Ti4C3 [#160] | PBE | energy of formation -0.8 eV/atom